At the r²SCAN on r²SCAN+rVV10 geometries level, a C atom (in CHO2; bonded to H and 2 O) of reacted HCOOH (split into CHO2 (on Y) and H (on O)) on fluorinated bixbyite Y2O3(111), with 3.1 bridging F per nm² (coverage 0.52 per nm²) (remark: other products may be lower) shows a Bader charge of C (ground state) of 1.67 e. At the DFT (r2SCAN) level, a defect pair of a Mg atom occupying a Si lattice site and a C vacancy in 4H-SiC (4H polytype, charge 0, on the C site with 4 Si at 1.88 to 1.90 Å and the Si site with 4 C at 1.88 to 1.89 Å, atom: C with 3 Si at 1.81 to 1.83 Å and 1 Mg at 2.08 Å, 2.1 Å from the defect) (remark: the vacancy's electrons may be shared out unevenly) shows a Bader charge of C (ground state) of -2.74 e and a change in the Bader charge of C (from the perfect crystal) of -0.01 e.